Computed values

BaGeN2 (Cmce)
functional: r2SCAN
modulus of rigidity: 28 GPa
Young's modulus of elasticity: 77 GPa

BaBiEuO6Sr (P-1)
functional: r2SCAN
modulus of rigidity: 56 GPa
Young's modulus of elasticity: 147 GPa

CuGe2P3 (Cc)
functional: r2SCAN
modulus of rigidity: 59 GPa
Young's modulus of elasticity: 146 GPa

Mg2GeSiN4 (I-42m)
functional: r2SCAN
modulus of rigidity: 96 GPa
Young's modulus of elasticity: 246 GPa

Br3F3N3P3 (Cmc21)
functional: r2SCAN+rVV10
modulus of rigidity: 6 GPa
Young's modulus of elasticity: 16 GPa

YNi4Ga6 (P-6m2)
functional: r2SCAN
modulus of rigidity: 48 GPa
Young's modulus of elasticity: 128 GPa

Fe17Mn12 (I-43m)
functional: r2SCAN
modulus of rigidity: 62 GPa
Young's modulus of elasticity: 157 GPa

SCGO (Cr9Ga3O19Sr)
functional: r2SCAN+U
modulus of rigidity: 98 GPa
Young's modulus of elasticity: 252 GPa

LiO10V4 (Pmn21)
functional: r2SCAN+U
modulus of rigidity: 28 GPa
Young's modulus of elasticity: 72 GPa

B4HoV (Pbam)
functional: r2SCAN
modulus of rigidity: 208 GPa
Young's modulus of elasticity: 475 GPa

InTiZn2 (P4/mmm)
functional: r2SCAN
modulus of rigidity: 64 GPa
Young's modulus of elasticity: 160 GPa

AuInZr (F-43m)
functional: r2SCAN
modulus of rigidity: 56 GPa
Young's modulus of elasticity: 145 GPa

Ir2Ni3 (R-3m)
functional: r2SCAN
modulus of rigidity: 138 GPa
Young's modulus of elasticity: 352 GPa

FeIr3 (Pm-3m)
functional: r2SCAN
modulus of rigidity: 162 GPa
Young's modulus of elasticity: 414 GPa

Cu2CdSiS4 (Pmn21)
functional: r2SCAN+rVV10
modulus of rigidity: 30 GPa
Young's modulus of elasticity: 81 GPa

4H-BaMnO3 (P63/mmc)
functional: r2SCAN+U
modulus of rigidity: 83 GPa
Young's modulus of elasticity: 206 GPa